DFT results

Zr6Nb30C24S (Cm) (spin polarization neglected) was studied in DFT-r2SCAN, where its formation energy equals -0.6 eV per atom.
Potassium substituting for strontium in strontium tin phosphide (Sr5Sn2P6) (Pbam) was studied in the study of a defect (r2SCAN, against HSE06's band edges), where its defect formation energy at mid-gap under the most favorable growth conditions equals 0.70 eV.
Within r2SCAN (on a learned potential's structures, which DFT didn't relax again where its forces were small, with any size correction from that potential's own relaxations), BaSiO3 (P212121) (ion: Ag, by: interstitial, directions: 1) is found to have a silver interstitial migration energy along the most favorable pathway of 0.67 eV.
Within DFT-HSE06, ordered Mg0.8Zn0.2Se (Cmc21) is found to have a theoretical band gap of 3.4 eV.
Within r2SCAN+rVV10, Bi2GeO5 (Cmc21) is found to have a B0 of 80 GPa.
8H hexagonal perovskite Ba2CrTaO6 was studied in DFT-r2SCAN, where its largest site-resolved magnetic moment equals 2.29 Bohr magnetons, its saturation magnetization equals 0.00 T and its FM stabilisation energy against the most favourable competing order equals -77 meV per magnetic atom.
Ni8Si2As (C2/m) was studied in r2SCAN+rVV10, where its B0 equals 195 GPa.
Cs2MgSiO4 (Cmc21) was studied in r2SCAN+U, where its volume per atom equals 19 Å³ per atom.